crystal	case	method	remark	highest harmonic frequency from the guest-only partial Hessian [1/cm]	2nd highest harmonic normal-mode frequency of the gas species with the glass network fixed [1/cm]	3rd largest harmonic wavenumber of the guest species with the host immobilized [1/cm]	ω_harm of the guest (4th highest mode, fixed host) [1/cm]	ω_harm of the guest (5th highest mode, fixed host) [1/cm]	ω_harm of the guest (6th highest mode, fixed host) [1/cm]
low-density amorphous SiO₂	one CO2 molecule, solute at rest in its lowest-energy site in one amorphous cell, centred 2.85 Å from the nearest atom of the solute-free host, minimum solute–host separation r(C–O) = 2.86 Å	r2SCAN+rVV10	the glass is a bond-switching model	2410	1350	640	640	110	100